With r2SCAN, Reuss's bound at 300 K, we obtain for orthorhombic lutetium tantalum oxide Lu3TaO7 [#20] a r2SCAN Reuss-averaged bulk modulus at 300 K of 152.9 GPa.
Calculations on hexagonal As1 La1 Ni1 O6 [#188] with r2SCAN, Reuss's bound at 300 K yield a r2SCAN Reuss-averaged bulk modulus at 300 K of 160.1 GPa.